{"compound": "anatase (O2Ti)", "system": "substitutional Mg on the Ti site, most favourable atomic arrangement for each defect charge", "method": "r²SCAN", "remark": "not checked against measurements", "lowest principal value of the elastic dipole tensor for q = -2, EF = E_VBM (positive = expansive) [eV]": 0.6, "middle principal elastic dipole moment at charge -2, Fermi level at VBM (sign convention: positive expands the crystal) [eV]": 8.0, "largest elastic dipole eigenvalue at charge -2, Fermi energy at the valence-band maximum (positive if the lattice expands) [eV]": 8.0}
{"compound": "amorphous InGaZnO_x (In/Ga/Zn molar ratio 4/2/3)", "system": "Zn atom (neighbours O at 1.88, 1.99, 2.02 and 2.13 Å; nearest metal Zn at 2.79 Å; 4.58 Å from the defect) at an O vacancy (charge +1; the missing O was bonded to 2 In and 1 Zn; nearest metals In at 2.0 Å, Zn at 2.1 Å, In at 2.2 Å, Ga at 3.5 Å and In at 3.5 Å)", "method": "HSE06 on r2SCAN geometries", "remark": "a learned potential made the glass; it may ionize in a larger cell; this form is never the stable one in HSE06", "s-like net spin within the atom's PAW radius [electrons]": 0.006, "p-orbital spin population in the atom's PAW sphere [electrons]": 0.004, "d spin density integrated over the atom's PAW sphere [electrons]": 0.001}
{"compound": "AuAl", "space_group": "P21/m", "system": "off-center C on Au's site, the 2e Au site whose nearest neighbor is Al at 2.61 Å, cell with β = 92°", "method": "PBEsol + defect scattering theory", "remark": "not checked against measurements; a host atom left its site as it relaxed; may depend on the cell's size", "Tr(Δρ0)/(3c) (c → 0) [μΩ cm per at.%]": 28.0}
{"compound": "Cr–Bi pair (neutral atoms, isolated)", "system": "lowest state found, referenced to the free atoms", "method": "scalar-relativistic CCSD(T)", "remark": "not checked against measurements; lacks spin-orbit coupling, which matters here", "potential energy of interaction with the atoms 2 Å apart [eV]": 1.708, "potential energy of interaction with the atoms 2.2 Å apart [eV]": -0.364, "potential energy of interaction with the atoms 2.4 Å apart [eV]": -1.148}
{"compound": "reaction RhO(chd)* → Rh(chd)* + O* on Rh(111)", "system": "chd: 1,3-cyclohexadiene", "method": "RPBE//rev-vdW-DF2", "remark": "this method puts whole depositions too far uphill", "reaction energy with each species adsorbed separately [eV]": -0.41}
{"compound": "amorphous oxide of Ga and Zn in the atomic ratio 1:1", "system": "O atom (bonded to 1 Ga and 3 Zn; 2.77 Å from the defect) at interstitial H (charge -1; as H on metal; nearest metals Ga at 1.6 Å, Ga at 2.2 Å, Ga at 3.0 Å, Zn at 3.1 Å and Zn at 3.3 Å)", "method": "r²SCAN", "remark": "not checked against measurements; a learned potential made the glass; usually not the lowest form at this charge; without the cell's charged background, about 0.2 eV higher per unit of positive charge; with the core hole its sign may differ", "initial-state O 1s core-level shift (CLS) from the mean O binding energy in the defect-free film [eV]": 0.21, "O 1s binding energy shift in the initial-state approximation, relative to the same atom without the defect [eV]": -0.06}
{"compound": "stack of HfO2/SiO2 on Si0.5Ge0.5(001) strained to Si", "system": "interface 4, the lower (001) face of Si0.5Ge0.5 against SiO2", "method": "HISS", "remark": "one small model of the interface; the alloy is an ordered stand-in; the same calculation in HSE06 missed its lab check", "valence band edge of Si0.5Ge0.5 relative to that of amorphous SiO2 [eV]": 4.85, "conduction band offset, EC(a-SiO2) − EC(Si0.5Ge0.5) [eV]": 2.71}
{"compound": "SiH2(NHtBu)2 adsorbed on β-Si3N4(0001) with 6.0 NH2 and 6.0 NH per nm²", "system": "intact molecule, surface coverage 0.67 nm^-2", "method": "RPBE-D3//r2SCAN+rVV10", "remark": "not checked against measurements", "adsorption energy E_ads (negative = exothermic) [eV]": -0.77}